DFT results

When PdTi2ZrSi4 (Pm) (+1% isotropic strain within the (010) plane) is calculated with PET-OMat-S (machine-learned potential), the volume per atom is 15.9 Å³/atom.